When non-crystalline Si₀.₇₃B₀.₂₇OxNy (N/(N+O) = 0.73) is calculated with r2SCAN+rVV10 (remark: a learned potential made the glass), the gravimetric density is 2.708 g/cm³, the elastic modulus is 189 GPa, the cation coordination number (mean) is 3.74, the average bond length d_avg is 1.657 Å and the energy of formation ΔEf is -1.45 eV atom⁻¹.
When amorphous Hf84Al16 oxynitride with 35% N is calculated with r2SCAN+rVV10 (remark: a learned potential made the glass), the gravimetric density is 9.199 g/cm³, the elastic modulus is 171 GPa, the cation coordination number (mean) is 5.83, the average bond length d_avg is 2.097 Å and the energy of formation ΔEf is -2.90 eV atom⁻¹.
When non-crystalline Te₄₅As₄₀Ge₁₅ is calculated with r2SCAN+rVV10 (remark: a learned potential made the glass), the gravimetric density is 5.232 g/cm³, the elastic modulus is 23.8 GPa, the average CN is 2.72, the average bond length d_avg is 2.594 Å and the energy of formation ΔEf is 0.0911 eV atom⁻¹.
When non-crystalline HfO₂-TiO₂-Y₂O₃ (37 mol% TiO₂ and 5.8 mol% Y₂O₃, balance HfO₂) is calculated with r2SCAN+rVV10 (remark: a learned potential made the glass), the gravimetric density is 7.203 g/cm³, the elastic modulus is 131 GPa, the cation coordination number (mean) is 6.28, the average bond length d_avg is 2.087 Å and the energy of formation ΔEf is -3.60 eV atom⁻¹.
When non-crystalline Si₀.₅₃Mg₀.₂₄La₀.₂₃OxNy (N/(N+O) = 0.53) is calculated with r2SCAN+rVV10 (remark: a learned potential made the glass), the gravimetric density is 3.995 g/cm³, the elastic modulus is 120 GPa, the cation coordination number (mean) is 4.77, the average bond length d_avg is 2.069 Å and the energy of formation ΔEf is -2.16 eV atom⁻¹.
When non-crystalline HfO₂-Al₂O₃-La₂O₃ (25.2 mol% Al₂O₃ and 7.3 mol% La₂O₃, balance HfO₂) is calculated with r2SCAN with HSE06's shift (remark: a learned potential made the glass), the theoretical optical band gap (Tauc) is 5.67 eV and the optical constant n at 633 nm is 1.942.
When non-crystalline Al₀.₅₁Si₀.₄₉OxNy (N/(N+O) = 0.32) is calculated with DFT-r2SCAN (remark: a learned potential made the glass), the static relative permittivity εr is 8.45.
We ran r2SCAN with HSE06's shift on amorphous Hf85Si15 oxide (remark: a learned potential made the glass) and found that its theoretical optical band gap (Tauc) is 5.69 eV and its optical constant n at 633 nm is 1.984.